First-principles data

Task: estimate the RPBE result for F in an interstitial site at the (110) twin boundary of MnP-structured NiSi (solute concentration at the boundary of 1 atom/0.68 nm²) (remark: not checked against measurements).
Answer: segregation energy from an interstitial site in bulk NiSi (negative if bound) (most stable site) -0.85 eV